Calculated properties

1. BaFe2P2O8 (P-1), (100) surface, 8.1 Å film: r2SCAN meta-GGA (remark: doubtful: it includes the strain energy of another functional's geometry) surface energy 0.56 J/m²
2. β-mercuric sulfide(110) slab, 4.2 Å slab: PBEsol+D3(BJ) surface energy 0.48 J/m²
3. VF2 (P42/mnm), (001) surface, 4.9 Å film: PBE+U (remark: doubtful: it includes the strain energy of another functional's geometry) surface energy 1.10 J/m²
4. ZrTiN2(10-10) slab (R-3m), 4.5 Å slab: PET-OMAD-S (machine-learned potential) surface energy 2.96 J/m²
5. W2MoN3(10-10) slab (P-62m), 4.3 Å slab: r2SCAN meta-GGA (remark: doubtful: it includes the strain energy of another functional's geometry) surface energy 2.38 J/m²
6. LiAgCl2(110) slab (P4/mmm), 5.3 Å slab: RPBE (remark: doubtful: it includes the strain energy of another functional's geometry) surface energy -0.09 J/m²
7. cubic silver(I) oxide(111) slab, 10.9 Å slab: PET-MAD-S 1.6 (machine-learned potential) surface energy 0.66 J/m²
8. antifluorite Li2Se (Fm-3m), (111) surface, 10.3 Å film: DFT (PBE) (remark: doubtful: it includes the strain energy of another functional's geometry) surface energy 0.28 J/m²
9. InGaP2(11-20) slab (P3m1), 4.0 Å slab: PBEsol+D3(BJ) (remark: doubtful: it includes the strain energy of another functional's geometry) surface energy 0.84 J/m²
10. InAl2NP2(11-20) slab (P3m1), 5.6 Å slab: PBEsol+D3(BJ) (remark: doubtful: it includes the strain energy of another functional's geometry) surface energy 0.85 J/m²
11. In2Al3P5(100) slab (Imm2), 8.0 Å slab: DFT (PBE) (remark: doubtful: it includes the strain energy of another functional's geometry) surface energy 0.73 J/m²
12. TaNbAsP(010) slab (Imm2), 6.8 Å slab: PET-OMat-S (machine-learned potential) surface energy 2.32 J/m²
13. RbKCu2O4(010) slab (Amm2), 7.0 Å slab: PW91 (remark: doubtful: it includes the strain energy of another functional's geometry) surface energy 0.32 J/m²
14. SbSe3(100) slab (P4/mmm), 5.8 Å slab: DFT (PBEsol) surface energy 0.31 J/m²
15. Co3Si2 (P-6m2), (11-20) surface, 5.6 Å film: DFT-LDA (remark: doubtful: it includes the strain energy of another functional's geometry) surface energy 2.30 J/m²
16. wurtzite magnesia(11-20) slab, 9.9 Å slab: rigid-ion Morse (force field) surface energy 1.28 J/m² [observed: MgO (Fm-3m): mean surface energy = 1 J/m² (298 K, in vacuum)]
17. NaCl-type lanthanum monoselenide(001) slab, 12.2 Å slab: PET-OMAD-S (machine-learned potential) surface energy 0.45 J/m²
18. B2 ZrRu(110) slab (Pm-3m), 18.3 Å slab: r2SCAN meta-GGA surface energy 2.26 J/m²
19. Cd2Zn3Se2Te3(11-20) slab (R3m), 8.7 Å slab: MACE-MPA-0 (machine-learned potential) surface energy 0.17 J/m²
20. CoNi (R-3m), (11-20) surface, 7.3 Å film: DFT-LDA (remark: doubtful: it includes the strain energy of another functional's geometry) surface energy 3.30 J/m²
21. NiAs-type chromium antimonide(10-10) slab, 13.9 Å slab: DFT-LDA (remark: doubtful: it includes the strain energy of another functional's geometry) surface energy 1.27 J/m²
22. fluorite-type cobalt disilicide(110) slab (Fm-3m), 9.5 Å slab: DFT (PBEsol) (remark: doubtful: it includes the strain energy of another functional's geometry) surface energy 1.99 J/m²
23. ZrTa2C3(10-10) slab (P-3m1), 11.0 Å slab: vdW-DF-cx (remark: doubtful: it includes the strain energy of another functional's geometry) surface energy 4.17 J/m²
24. Ni2Cu3Al5(110) slab (P4/mmm), 8.3 Å slab: DFT (PBE) surface energy 1.17 J/m²